Calculated properties

| Formula | Symmetry | Method | Remark | Computed E_g,dir − E_g (G0W0, no excitonic effects) [eV] |
|---|---|---|---|---|
| zinc orthosilicate | Pbca, no. 61 | G0W0 from r2SCAN | - | 0.00 |
| InNbO4 | P2/c | G0W0 from r2SCAN | - | 0.12 |
| K3I2Br | P-3m1 | G0W0 from r2SCAN | - | 0.00 |
| CaFe2O4-type magnesium aluminium oxide | - | G0W0 from r2SCAN | - | 0.00 |
| cesium potassium palladium fluoride CsK2PdF5 | P4/mbm, no. 127 | G0W0 from r2SCAN | - | 0.00 |
| rubidium tin oxide Rb2Sn3O7 | P-1, no. 2 | G0W0 from r2SCAN | - | 0.02 |
| CsSmSiS4 | P2_12_12_1, no. 19 | G0W0 from r2SCAN | 4f levels left out | 0.03 |
| lutetium yttrium oxide LuYO3 | Pnma, no. 62 | G0W0 from r2SCAN | - | 0.00 |
| gallium molybdenum oxide Ga2MoO6 | P4_2/mnm, no. 136 | G0W0 from r2SCAN | - | 0.00 |
| hafnium fluoride | C2/c, no. 15 | G0W0 from r2SCAN | - | 0.11 |
| thallium gallium selenide | I4/mcm, no. 140 | G0W0 from r2SCAN | - | 0.00 |
| Tl2Te3O7 | P-1, no. 2 | G0W0 from r2SCAN | - | 0.05 |
| yttrium scandium oxide Y3ScO6 | Ia-3, no. 206 | G0W0 from r2SCAN | - | 0.00 |
| yttrium aluminum selenide YAlSe3 | Pm, no. 6 | G0W0 from r2SCAN | - | 0.06 |
| AlSbO4 | Pbcn | G0W0 from r2SCAN | - | 0.00 |
| In2Si2O7 | C2/m | G0W0 from r2SCAN | - | 0.07 |
| aluminum orthotantalate | Pbcn, no. 60 | G0W0 from r2SCAN | - | 0.14 |